Relaxed structures from a DFT study of interstitial H at the Zn core of the 30° Shockley partial in ZnTe (F-43m)

They can include metastable forms and reference structures, such as a clean host or a free molecule. Learned potentials proposed many of the starting structures, and made any amorphous part.

The defect in the dipole's cell (HTe288Zn288, charge +1), relaxed in r2SCAN:
577
Lattice="23.1802 -21.2111 1.0321 21.8721 21.2111 -1.1864 0 0 17.2967" pbc="T T T"
Zn 29.385 11.045 -0.52
Te 29.38 13.673 -0.474
Te 16.924 6.591 -0.398
Te 24.45 6.613 -0.36
Zn 19.425 7.475 -0.359
Zn 26.932 7.505 -0.428
Te 19.412 10.126 -0.379
Te 26.904 10.144 -0.43
Zn 14.392 10.996 -0.448
Zn 21.91 11.014 -0.375
Te 14.426 13.657 -0.426
Zn 24.422 14.556 -0.37
Zn 24.521 3.972 -0.293
Te 21.926 13.664 -0.339
Zn 16.937 14.535 -0.348
Te 24.469 17.205 -0.284
Zn 19.52 18.092 -0.231
Zn 27.437 -3.093 0.113
Te 32.588 -3.89 0.24
Zn 12.44 -3.144 0.344
Te 15.003 -7.523 0.354
Zn 32.571 -6.577 0.355
Zn 10.002 -6.684 0.591
Te 9.982 -4.063 0.662
Zn 35.13 -3.138 0.671
Te 40.186 -4.021 0.779
Zn 5.09 -3.105 0.845
Te 35.396 -0.46 1.028
Te 42.877 -0.462 0.956
Te 5.209 -0.45 1.009
Zn 40.412 0.449 1.021
Zn 2.748 0.473 1.067
Te 40.569 3.096 1.209
Zn 5.511 3.995 1.304
Zn 35.699 4.083 1.351
Te 35.677 6.698 1.417
Zn 33.179 0.725 1.51
Zn 8.103 7.494 1.479
Te 10.691 3.003 1.576
Te 33.186 3.283 1.586
Zn 30.659 7.562 1.601
Te 30.648 10.186 1.624
Zn 13.175 3.937 1.713
Te 13.155 6.595 1.664
Te 28.192 6.637 1.732
Te 15.656 10.127 1.725
Zn 25.654 11.026 1.739
Zn 28.148 14.562 1.705
Zn 28.234 4.002 1.785
Te 20.694 6.604 1.81
Zn 15.661 7.471 1.753
Zn 23.186 7.491 1.799
Te 23.163 10.136 1.784
Zn 18.16 11.006 1.781
Te 18.186 13.66 1.815
Te 25.659 13.67 1.78
Zn 20.688 14.549 1.832
Te 18.268 3.074 1.856
Te 25.777 3.083 1.878
Zn 20.761 3.958 1.88
Te 20.751 17.201 1.921
Zn 23.252 18.108 1.897
Te 30.957 -0.438 2.029
Zn 18.452 0.434 2.036
Zn 25.966 0.444 2.028
Te 15.976 -0.469 2.068
Te 23.489 -0.451 2.066
Zn 11.155 0.377 2.056
Zn 23.653 -3.096 2.238
Te 26.164 -18.095 2.301
Zn 21.195 -17.209 2.336
Te 21.163 -3.975 2.253
Te 28.734 -3.959 2.311
Zn 16.154 -3.106 2.3
Te 21.257 -14.563 2.403
Te 28.757 -14.564 2.41
Zn 23.759 -13.674 2.383
Te 23.777 -11.024 2.396
Zn 18.78 -10.144 2.434
Zn 26.281 -10.146 2.413
Te 18.746 -7.502 2.403
Te 26.271 -7.491 2.368
Zn 21.237 -6.621 2.35
Zn 28.778 -6.623 2.418
Zn 31.25 -3.104 2.354
Zn 16.305 -13.657 2.489
Te 31.303 -11.05 2.498
Te 16.287 -11.025 2.519
Te 33.827 -7.492 2.546
Zn 13.748 -6.67 2.529
Te 13.702 -4.04 2.474
Zn 33.81 -10.169 2.601
Zn 11.278 -10.178 2.682
Te 11.265 -7.553 2.723
Zn 36.35 -6.662 2.758
Te 36.404 -3.996 2.844
Zn 8.79 -3.12 2.863
Zn 38.94 -3.127 2.942
Te 6.303 -4.01 2.98
Te 8.849 -0.484 3.044
Zn 44.114 0.455 3.135
Te 39.114 -0.466 3.152
Te 1.538 -0.447 3.235
Zn 6.434 0.511 3.169
Zn 36.672 0.493 3.214
Zn 39.356 4.006 3.384
Te 6.779 3.127 3.466
Te 36.853 3.12 3.497
Zn 9.352 3.969 3.637
Zn 34.426 7.557 3.602
Te 9.353 6.62 3.666
Zn 31.89 4.11 3.766
Te 31.921 6.719 3.754
Zn 11.875 7.471 3.805
Te 11.884 10.142 3.754
Zn 29.388 11.048 3.799
Te 29.387 13.679 3.847
Te 14.506 3.07 3.915
Te 16.935 6.605 3.931
Zn 26.927 7.511 3.897
Te 19.417 10.131 3.946
Te 26.905 10.15 3.892
Zn 14.394 11.01 3.878
Te 14.421 13.672 3.897
Te 29.482 3.118 3.959
Zn 17.002 3.958 4.005
Zn 24.509 3.971 4.029
Te 24.447 6.613 3.961
Zn 19.435 7.482 3.969
Zn 21.915 11.017 3.951
Te 21.931 13.666 3.986
Zn 16.935 14.542 3.976
Zn 24.426 14.56 3.955
Te 24.478 17.21 4.041
Te 22.031 3.077 4.056
Zn 19.512 18.095 4.091
Te 19.72 -0.455 4.217
Te 27.218 -0.452 4.219
Zn 22.199 0.436 4.199
Zn 14.8 0.454 4.245
Zn 29.661 0.495 4.167
Te 12.37 -0.506 4.338
Te 24.93 -3.973 4.419
Zn 19.89 -3.097 4.402
Zn 27.429 -3.1 4.445
Te 22.421 -18.107 4.49
Zn 24.93 -17.206 4.475
Te 25.003 -14.558 4.543
Te 22.497 -7.499 4.517
Zn 24.996 -6.624 4.518
Te 17.411 -3.987 4.467
Te 17.521 -14.565 4.64
Zn 20.017 -13.676 4.572
Zn 27.517 -13.683 4.577
Te 20.023 -11.03 4.591
Te 27.541 -11.026 4.582
Zn 22.521 -10.147 4.556
Te 30.06 -7.49 4.6
Zn 17.484 -6.63 4.565
Te 32.586 -3.905 4.581
Zn 12.45 -3.131 4.628
Zn 15.032 -10.161 4.694
Zn 30.057 -10.162 4.655
Te 15.003 -7.528 4.684
Zn 32.569 -6.592 4.685
Te 12.536 -11.029 4.83
Zn 10.017 -6.691 4.905
Te 10.008 -4.066 4.971
Zn 35.127 -3.13 5.004
Te 40.176 -4.013 5.102
Zn 5.1 -3.096 5.164
Te 42.835 -0.458 5.271
Te 5.268 -0.444 5.345
Zn 10.083 0.387 5.323
Zn 40.358 0.448 5.339
Te 35.373 -0.453 5.357
Zn 2.791 0.466 5.411
Te 40.555 3.094 5.534
Zn 5.529 3.988 5.638
Zn 35.688 4.077 5.689
Te 35.673 6.693 5.746
Te 10.581 3.001 5.797
Zn 8.114 7.474 5.841
Zn 33.156 0.725 5.882
Te 33.173 3.283 5.916
Zn 30.652 7.569 5.931
Te 30.646 10.193 5.946
Zn 13.138 3.86 6.022
Te 13.126 6.544 5.986
Te 15.646 10.111 6.046
Zn 28.146 14.556 6.028
Zn 28.216 4.009 6.118
Te 20.701 6.605 6.137
Te 28.184 6.642 6.055
Zn 15.635 7.447 6.076
Zn 23.192 7.489 6.126
Te 23.165 10.135 6.11
Zn 18.151 10.997 6.105
Zn 25.655 11.023 6.066
Te 18.181 13.653 6.134
Te 25.658 13.666 6.104
Te 18.282 3.075 6.189
Te 25.762 3.083 6.199
Zn 20.772 3.959 6.212
Zn 20.684 14.545 6.154
Te 20.747 17.197 6.238
Zn 23.248 18.104 6.217
Zn 25.917 0.443 6.348
Te 16.021 -0.469 6.42
Te 23.451 -0.457 6.381
Te 30.934 -0.448 6.355
Zn 18.488 0.437 6.379
Te 26.179 -18.099 6.63
Te 21.154 -3.98 6.574
Te 28.725 -3.964 6.639
Zn 16.15 -3.115 6.626
Zn 23.643 -3.1 6.562
Zn 21.184 -17.211 6.659
Te 21.25 -14.566 6.726
Te 28.764 -14.571 6.747
Zn 23.752 -13.676 6.705
Te 23.773 -11.026 6.719
Zn 26.277 -10.148 6.735
Te 18.741 -7.505 6.727
Te 26.266 -7.494 6.692
Zn 21.232 -6.625 6.674
Zn 28.773 -6.626 6.742
Zn 31.241 -3.113 6.694
Zn 16.301 -13.661 6.818
Te 31.306 -11.064 6.837
Te 16.285 -11.029 6.845
Zn 18.777 -10.146 6.759
Te 13.688 -4.019 6.797
Zn 33.809 -10.168 6.93
Te 33.826 -7.494 6.875
Zn 13.745 -6.65 6.85
Zn 11.277 -10.168 7.011
Te 11.262 -7.541 7.054
Zn 36.345 -6.649 7.086
Zn 8.789 -3.152 7.149
Te 36.393 -3.982 7.179
Te 6.298 -4.018 7.304
Zn 38.93 -3.119 7.268
Te 8.954 -0.564 7.432
Zn 44.098 0.457 7.435
Te 1.517 -0.45 7.539
Te 39.081 -0.46 7.485
Zn 6.516 0.444 7.548
Zn 36.621 0.489 7.597
Zn 39.34 4.002 7.712
Te 6.783 3.077 7.807
Te 36.838 3.121 7.834
Zn 34.419 7.551 7.933
Zn 9.361 3.831 7.989
Te 9.368 6.53 8.011
Zn 31.875 4.11 8.103
Te 31.911 6.722 8.075
Zn 11.868 7.456 8.126
Te 11.881 10.129 8.077
Zn 29.385 11.044 8.126
Te 14.468 3.041 8.238
Te 16.925 6.589 8.25
Zn 26.93 7.505 8.231
Te 26.904 10.145 8.22
Zn 14.391 11.003 8.196
Te 14.423 13.666 8.214
Te 29.38 13.672 8.173
Te 29.464 3.12 8.276
Zn 16.972 3.936 8.32
Te 24.449 6.61 8.29
Zn 19.427 7.473 8.29
Te 19.413 10.125 8.269
Zn 21.912 11.012 8.275
Te 21.927 13.663 8.309
Zn 16.936 14.54 8.296
Zn 24.422 14.556 8.278
Te 22.04 3.076 8.387
Zn 24.519 3.968 8.366
Te 24.47 17.205 8.363
Zn 19.516 18.095 8.41
Te 27.163 -0.46 8.525
Zn 14.691 0.404 8.526
Zn 22.212 0.436 8.541
Zn 29.596 0.494 8.456
Te 12.245 -0.577 8.586
Te 19.737 -0.457 8.557
Te 24.916 -3.981 8.742
Zn 19.892 -3.1 8.728
Te 22.416 -18.107 8.808
Zn 24.924 -17.205 8.791
Te 22.491 -7.504 8.842
Zn 24.99 -6.63 8.843
Te 17.413 -3.988 8.793
Zn 27.413 -3.104 8.772
Te 24.997 -14.558 8.863
Zn 20.013 -13.679 8.898
Zn 27.507 -13.676 8.897
Te 20.02 -11.034 8.916
Te 27.537 -11.021 8.904
Zn 22.518 -10.152 8.882
Te 30.058 -7.482 8.923
Zn 17.484 -6.631 8.891
Te 32.589 -3.902 8.909
Te 17.516 -14.568 8.967
Zn 15.03 -10.16 9.018
Zn 30.05 -10.147 8.974
Te 15.001 -7.525 9.003
Zn 32.569 -6.583 9.011
Zn 12.44 -3.145 8.994
Te 12.535 -11.032 9.152
Zn 10.003 -6.684 9.24
Te 9.982 -4.064 9.311
Zn 35.126 -3.07 9.343
Te 40.183 -4.016 9.416
Zn 5.091 -3.106 9.492
Te 42.858 -0.459 9.588
Zn 40.385 0.447 9.643
Te 5.211 -0.45 9.655
Te 35.284 -0.416 9.724
Zn 2.75 0.473 9.711
Te 40.557 3.093 9.854
Zn 5.512 3.995 9.952
Zn 35.644 4.066 10.027
Te 35.669 6.688 10.074
Zn 8.103 7.493 10.128
Te 10.692 3.003 10.226
Te 33.145 3.28 10.221
Te 13.155 6.595 10.313
Zn 30.653 7.569 10.258
Te 30.645 10.193 10.272
Zn 13.176 3.937 10.362
Te 28.191 6.63 10.385
Zn 15.662 7.472 10.399
Te 15.656 10.129 10.368
Te 23.164 10.135 10.434
Zn 18.16 11.008 10.427
Zn 25.655 11.026 10.391
Te 25.659 13.67 10.429
Zn 28.148 14.56 10.353
Te 18.27 3.073 10.507
Te 25.779 3.081 10.534
Zn 20.764 3.956 10.533
Zn 28.244 3.99 10.469
Te 20.696 6.603 10.46
Zn 23.188 7.488 10.451
Te 18.184 13.662 10.458
Zn 20.687 14.551 10.477
Zn 23.251 18.109 10.542
Te 30.817 -0.475 10.597
Te 20.749 17.203 10.563
Te 15.978 -0.468 10.719
Te 23.468 -0.456 10.719
Zn 11.156 0.376 10.711
Zn 18.456 0.433 10.688
Zn 25.94 0.44 10.694
Zn 33.109 0.724 10.702
Te 26.165 -18.096 10.949
Te 21.155 -3.98 10.902
Zn 16.155 -3.106 10.949
Zn 23.644 -3.1 10.89
Zn 21.183 -17.212 10.982
Zn 23.753 -13.68 11.032
Te 23.771 -11.031 11.044
Te 26.259 -7.503 11.017
Zn 21.232 -6.625 11
Te 28.706 -3.982 10.962
Zn 31.209 -3.093 10.993
Te 21.251 -14.567 11.051
Te 28.757 -14.565 11.058
Zn 16.292 -13.662 11.143
Te 31.304 -11.051 11.147
Zn 26.275 -10.155 11.062
Zn 18.775 -10.148 11.083
Te 18.742 -7.506 11.051
Zn 28.765 -6.637 11.069
Te 13.702 -4.039 11.124
Te 16.283 -11.029 11.169
Te 33.83 -7.493 11.197
Zn 13.748 -6.67 11.178
Zn 11.277 -10.177 11.333
Zn 33.811 -10.167 11.251
Te 11.265 -7.551 11.372
Zn 36.352 -6.654 11.402
Te 36.415 -3.994 11.483
Zn 8.789 -3.12 11.512
Te 6.302 -4.011 11.629
Zn 38.948 -3.122 11.586
Te 8.848 -0.484 11.697
Te 39.144 -0.47 11.789
Zn 6.433 0.51 11.818
Zn 44.11 0.454 11.766
Te 1.536 -0.446 11.875
Zn 36.675 0.419 11.882
Zn 39.324 3.993 12.029
Te 6.779 3.126 12.115
Te 36.838 3.082 12.141
H 33.174 0.73 12.348
Zn 9.352 3.969 12.286
Te 9.353 6.62 12.315
Zn 34.42 7.561 12.254
Zn 31.94 4.131 12.426
Te 31.914 6.741 12.407
Te 11.885 10.142 12.403
Zn 11.875 7.471 12.453
Te 26.906 10.148 12.543
Zn 14.396 11.006 12.522
Zn 29.389 11.048 12.451
Te 14.425 13.666 12.539
Te 29.387 13.68 12.497
Te 14.506 3.07 12.564
Te 29.523 3.091 12.606
Te 16.935 6.606 12.578
Te 24.45 6.611 12.613
Zn 19.435 7.484 12.616
Zn 26.933 7.508 12.55
Te 19.416 10.133 12.593
Zn 21.914 11.019 12.599
Te 21.929 13.668 12.633
Zn 16.936 14.54 12.623
Zn 24.425 14.562 12.603
Te 22.036 3.077 12.71
Zn 17.002 3.959 12.653
Zn 24.517 3.967 12.686
Te 24.475 17.211 12.688
Zn 19.515 18.094 12.737
Zn 29.661 0.433 12.798
Te 19.723 -0.454 12.872
Te 27.195 -0.454 12.877
Zn 22.204 0.436 12.863
Zn 14.8 0.454 12.894
Te 12.37 -0.505 12.993
Te 22.419 -18.107 13.133
Zn 24.928 -17.207 13.121
Te 17.412 -3.986 13.117
Te 24.921 -3.978 13.069
Zn 19.891 -3.096 13.053
Zn 27.417 -3.095 13.095
Te 25.003 -14.559 13.19
Zn 20.011 -13.681 13.22
Zn 27.517 -13.682 13.225
Te 20.021 -11.034 13.24
Te 27.543 -11.025 13.231
Zn 22.517 -10.151 13.205
Te 22.493 -7.503 13.166
Te 30.066 -7.485 13.246
Zn 17.485 -6.629 13.214
Zn 24.991 -6.627 13.168
Te 32.603 -3.879 13.211
Te 17.517 -14.573 13.287
Zn 15.033 -10.158 13.344
Zn 30.059 -10.157 13.303
Te 15.004 -7.525 13.333
Zn 32.572 -6.564 13.327
Zn 12.451 -3.13 13.278
Te 12.538 -11.023 13.48
Zn 10.017 -6.69 13.554
Te 10.008 -4.065 13.62
Te 40.183 -4.017 13.747
Zn 35.165 -3.117 13.653
Zn 5.098 -3.096 13.812
Te 42.858 -0.46 13.914
Te 5.263 -0.444 13.992
Zn 10.081 0.387 13.976
Zn 40.387 0.446 13.97
Zn 33.225 0.72 13.992
Te 35.519 -0.493 14.086
Zn 2.786 0.466 14.056
Te 40.557 3.094 14.173
Zn 5.527 3.989 14.286
Zn 35.68 4.073 14.32
Te 10.58 3.001 14.446
Te 35.683 6.693 14.389
Zn 8.114 7.475 14.489
Te 33.197 3.263 14.562
Te 13.126 6.544 14.634
Zn 30.654 7.573 14.583
Te 30.647 10.197 14.601
Zn 13.137 3.86 14.67
Zn 28.25 3.989 14.742
Te 28.193 6.631 14.704
Zn 15.634 7.447 14.724
Te 15.645 10.11 14.694
Zn 25.655 11.024 14.713
Zn 28.146 14.556 14.678
Te 18.282 3.077 14.837
Te 20.7 6.607 14.785
Zn 23.192 7.491 14.773
Te 23.164 10.137 14.757
Zn 18.151 10.997 14.753
Te 18.181 13.653 14.784
Te 25.657 13.668 14.752
Zn 20.683 14.545 14.803
Te 25.783 3.084 14.853
Zn 20.771 3.961 14.86
Te 20.746 17.198 14.888
Zn 23.247 18.105 14.866
Te 23.47 -0.452 15.044
Te 31.041 -0.398 14.963
Zn 18.489 0.438 15.031
Zn 25.944 0.443 15.019
Te 16.023 -0.468 15.069
Te 21.158 -3.976 15.225
Zn 23.648 -3.096 15.213
Te 26.177 -18.099 15.277
Zn 21.182 -17.21 15.302
Te 26.273 -7.488 15.338
Zn 21.235 -6.622 15.323
Te 28.742 -3.95 15.277
Zn 16.151 -3.114 15.275
Zn 31.246 -3.043 15.298
Te 21.253 -14.565 15.373
Te 28.764 -14.57 15.395
Zn 23.754 -13.673 15.352
Te 23.776 -11.023 15.367
Zn 18.78 -10.143 15.407
Zn 26.28 -10.142 15.382
Te 18.744 -7.502 15.376
Zn 28.78 -6.611 15.384
Te 13.69 -4.018 15.446
Zn 16.304 -13.659 15.463
Te 31.306 -11.062 15.485
Te 16.29 -11.026 15.493
Te 33.827 -7.489 15.518
Zn 13.746 -6.648 15.499
Zn 33.807 -10.164 15.577
Zn 11.277 -10.165 15.658
Te 11.263 -7.538 15.703
Zn 36.354 -6.674 15.734
Te 36.419 -4.016 15.824
Zn 8.788 -3.152 15.798
Zn 38.947 -3.128 15.92
Te 6.296 -4.018 15.952
Te 8.95 -0.563 16.083
Te 39.174 -0.473 16.145
Zn 44.101 0.458 16.087
Te 1.52 -0.45 16.19
Zn 6.512 0.444 16.197
Zn 36.741 0.492 16.221
Zn 39.36 4.007 16.356
Te 6.781 3.078 16.455
Te 36.865 3.124 16.466
Zn 9.36 3.831 16.636
Zn 34.427 7.555 16.565
Zn 31.911 4.1 16.713
Te 9.367 6.53 16.659
Te 31.925 6.715 16.724
Te 11.88 10.129 16.723
Zn 11.867 7.456 16.774
Te 14.466 3.042 16.886
Te 29.497 3.12 16.926
Te 22.042 3.079 17.034
Zn 16.97 3.938 16.968
Zn 29.709 0.493 17.084
Te 12.243 -0.577 17.228
Te 19.741 -0.454 17.207
Te 27.25 -0.445 17.185
Zn 14.689 0.405 17.172
Zn 22.216 0.439 17.192
Zn 24.924 -17.204 17.439
Te 17.416 -3.986 17.442
Te 24.936 -3.968 17.39
Zn 19.895 -3.098 17.377
Te 22.416 -18.105 17.455
Te 24.998 -14.556 17.511
Zn 20.022 -13.674 17.545
Zn 27.508 -13.673 17.545
Zn 22.524 -10.144 17.529
Te 22.501 -7.496 17.49
Zn 17.486 -6.628 17.54
Zn 25 -6.62 17.489
Te 17.527 -14.563 17.612
Te 20.027 -11.028 17.564
Te 27.539 -11.017 17.552
Zn 30.052 -10.142 17.621
Te 30.061 -7.475 17.567
Zn 15.033 -10.157 17.664
Te 12.539 -11.029 17.799
